the gas-phase reaction MoCp(allyl)(CO)2 → MoCp(CO)2 + allyl was studied in ωB97M(2)//PBE0-D3(BJ) (remark: not checked against measurements; a ground state's spin is unsure), where its BDE at 298 K equals 361.9 kJ/mol.

Within PBE0-D3(BJ), the gas-phase reaction ZnH(SiH3) → ZnH + SiH3 is found to have a BDE at 298 K of 278.5 kJ/mol and a reaction entropy at a temperature of 298 K and a pressure of 1 bar of 145 J/(mol K).

Within r2SCAN-D4//PBE0-D3(BJ), the gas-phase reaction SnH3(SiMe3) → SnH3 + SiMe3 is found to have a BDE at 298 K of 265.5 kJ/mol.

the gas-phase reaction ZrFCl3 → ZrCl3 + F was studied in CCSD(T)//PBE0-D3(BJ) (remark: not checked against measurements), where its BDE at 298 K equals 627.3 kJ/mol.

the gas-phase reaction BeBr2 → BeBr + Br was studied in ωB97M-V//PBE0-D3(BJ) (remark: not checked against measurements), where its BDE at 298 K equals 471.0 kJ/mol, its reaction Gibbs free energy at 298 K and 1 bar equals 432 kJ/mol, its reaction Gibbs free energy at 500 K and 1 bar equals 406 kJ/mol and its reaction Gibbs free energy at 700 K and 1 bar equals 380 kJ/mol.

Within ωB97M-V//PBE0-D3(BJ), the gas-phase reaction Cr(CO)5(SMe2) → Cr(CO)5 + Me2S (remark: this method missed its lab check) is found to have a BDE at 298 K of 130.4 kJ/mol, a reaction Gibbs free energy at 298 K and 1 bar of 80 kJ/mol, a reaction Gibbs free energy at 500 K and 1 bar of 44 kJ/mol and a reaction Gibbs free energy at 700 K and 1 bar of 8 kJ/mol.

Within CCSD(T)//PBE0-D3(BJ), the gas-phase reaction Ga(nPr)Cl2 → GaCl2 + nPr (remark: not checked against measurements) is found to have a BDE at 298 K of 310.6 kJ/mol.

the gas-phase reaction MoCl5(OH) → MoCl5 + OH was studied in CCSD(T)//PBE0-D3(BJ) (remark: not checked against measurements), where its BDE at 298 K equals 190.4 kJ/mol.

Within ωB97M(2)//PBE0-D3(BJ), the gas-phase reaction ZrPhCl3 → ZrCl3 + Ph (remark: not checked against measurements) is found to have a BDE at 298 K of 336.7 kJ/mol.

the gas-phase reaction InMe2(SiMe3) → InMe2 + SiMe3 was studied in ωB97M(2)//PBE0-D3(BJ) (remark: not checked against measurements), where its BDE at 298 K equals 259.7 kJ/mol.

the gas-phase reaction GeH3 → GeH2 + H was studied in ωB97M(2)//PBE0-D3(BJ), where its BDE at 298 K equals 242.8 kJ/mol.

the gas-phase reaction AlH2(SiMe3) → AlH2 + SiMe3 was studied in r2SCAN-D4//PBE0-D3(BJ) (remark: not checked against measurements), where its BDE at 298 K equals 261.3 kJ/mol.

the gas-phase reaction BMeCl2 → BCl2 + Me was studied in CCSD(T)//PBE0-D3(BJ) (remark: not checked against measurements), where its BDE at 298 K equals 437.9 kJ/mol.

the gas-phase reaction SnMe2(OMe)2 → SnMe2(OMe) + OMe was studied in ωB97M-V//PBE0-D3(BJ) (remark: not checked against measurements), where its BDE at 298 K equals 332.8 kJ/mol, its reaction Gibbs free energy at 298 K and 1 bar equals 281 kJ/mol, its reaction Gibbs free energy at 500 K and 1 bar equals 244 kJ/mol and its reaction Gibbs free energy at 700 K and 1 bar equals 207 kJ/mol.

the gas-phase reaction GaCl(NH2)2 → GaCl(NH2) + NH2 was studied in ωB97M-V//PBE0-D3(BJ) (remark: not checked against measurements), where its BDE at 298 K equals 368.6 kJ/mol, its reaction Gibbs free energy at 298 K and 1 bar equals 320 kJ/mol, its reaction Gibbs free energy at 500 K and 1 bar equals 287 kJ/mol and its reaction Gibbs free energy at 700 K and 1 bar equals 255 kJ/mol.

Within ωB97M(2)//PBE0-D3(BJ), the gas-phase reaction InMe2(OAc) → InMe2 + OAc (remark: not checked against measurements) is found to have a BDE at 298 K of 452.8 kJ/mol.

the gas-phase reaction Si(NMe2)3(NSi2H6) → Si(NMe2)3 + NSi2H6 (NSi2H6: disilylamido) was studied in PBE0-D3(BJ) (remark: not checked against measurements), where its BDE at 298 K equals 482.0 kJ/mol and its reaction entropy at a temperature of 298 K and a pressure of 1 bar equals 230 J/(mol K).

the gas-phase reaction YCp3(PH3) → YCp3 + PH3 was studied in r2SCAN-D4//PBE0-D3(BJ) (remark: not checked against measurements), where its BDE at 298 K equals 50.2 kJ/mol.

the gas-phase reaction TaF5(NHMe2) → TaF5 + HNMe2 was studied in r2SCAN-D4//PBE0-D3(BJ) (remark: not checked against measurements), where its BDE at 298 K equals 140.5 kJ/mol.

the gas-phase reaction Ge(iPr-amd)2 → Ge(iPr-amd) + iPr-amd (iPr-amd: N,N'-diisopropylacetamidinato) was studied in ωB97M-V//PBE0-D3(BJ) (remark: not checked against measurements), where its BDE at 298 K equals 297.8 kJ/mol, its reaction Gibbs free energy at 298 K and 1 bar equals 224 kJ/mol, its reaction Gibbs free energy at 500 K and 1 bar equals 174 kJ/mol and its reaction Gibbs free energy at 700 K and 1 bar equals 124 kJ/mol.

Within ωB97M(2)//PBE0-D3(BJ), the gas-phase reaction B(NH2)(NMe2)2 → B(NMe2)2 + NH2 (remark: not checked against measurements) is found to have a BDE at 298 K of 518.9 kJ/mol.

Within ωB97M-V//PBE0-D3(BJ), the gas-phase reaction GaCl2(NEt2) → GaCl(NEt2) + Cl (remark: not checked against measurements) is found to have a BDE at 298 K of 423.2 kJ/mol, a reaction Gibbs free energy at 298 K and 1 bar of 380 kJ/mol, a reaction Gibbs free energy at 500 K and 1 bar of 350 kJ/mol and a reaction Gibbs free energy at 700 K and 1 bar of 320 kJ/mol.

Within ωB97M(2)//PBE0-D3(BJ), the gas-phase reaction In(OH) → In + OH (remark: not checked against measurements; spin-orbit coupling is treated only roughly) is found to have a BDE at 298 K of 396.4 kJ/mol.

Within ωB97M(2)//PBE0-D3(BJ), the gas-phase reaction Rh(MeCp)(chd) → Rh(MeCp) + chd (chd: 1,3-cyclohexadiene) (remark: not checked against measurements) is found to have a BDE at 298 K of 377.6 kJ/mol.

the gas-phase reaction AlH(NMe2)2 → Al(NMe2)2 + H was studied in ωB97M(2)//PBE0-D3(BJ) (remark: not checked against measurements), where its BDE at 298 K equals 365.5 kJ/mol.

Within ωB97M-V//PBE0-D3(BJ), the gas-phase reaction NHBr2 → NHBr + Br (remark: not checked against measurements) is found to have a BDE at 298 K of 155.7 kJ/mol, a reaction Gibbs free energy at 298 K and 1 bar of 117 kJ/mol, a reaction Gibbs free energy at 500 K and 1 bar of 91 kJ/mol and a reaction Gibbs free energy at 700 K and 1 bar of 64 kJ/mol.

the gas-phase reaction SiCp(NMe2)3 → Si(NMe2)3 + Cp was studied in ωB97M(2)//PBE0-D3(BJ) (remark: not checked against measurements), where its BDE at 298 K equals 328.0 kJ/mol.

Within ωB97M(2)//PBE0-D3(BJ), the gas-phase reaction ZnMe(CH2SiMe3) → ZnMe + CH2SiMe3 (remark: the same calculation in ωB97M-V missed its lab check) is found to have a BDE at 298 K of 320.4 kJ/mol.

the gas-phase reaction Si(OMe)3(OtBu) → Si(OMe)2(OtBu) + OMe was studied in r2SCAN-D4//PBE0-D3(BJ) (remark: not checked against measurements), where its BDE at 298 K equals 481.7 kJ/mol.

the gas-phase reaction GeF4(thf) → GeF4 + THF (thf: tetrahydrofuran) was studied in ωB97M(2)//PBE0-D3(BJ) (remark: not checked against measurements), where its BDE at 298 K equals 55.4 kJ/mol.

Within CCSD(T)//PBE0-D3(BJ), the gas-phase reaction PtMe2(tmeda) → PtMe(tmeda) + Me (tmeda: tetramethylethylenediamine) (remark: not checked against measurements) is found to have a BDE at 298 K of 317.2 kJ/mol.

Within r2SCAN-D4//PBE0-D3(BJ), the gas-phase reaction SiMe3F → SiMe3 + F is found to have a BDE at 298 K of 651.3 kJ/mol.